DFT results

Formula; Symmetry; Method; Result
CrNiRh; Imm2; DFT (r2SCAN); product of resistivity and electron mean free path along the least favourable axis 13.1 ×10⁻¹⁶ Ω m²
NaSnO(AsO4); C2/c; DFT (r2SCAN); "electron effective mass mn* (density of states) 0.38 m_0; conduction-band effective DOS at 300 K 5.9e+18 per cm³; energy offset of the second conduction band from the first 2.29 eV; valence-band hole effective mass 5.1 m_0; valence band DOS mass 11 m_0; VB effective density of states at 300 K 8.6e+20 per cm³"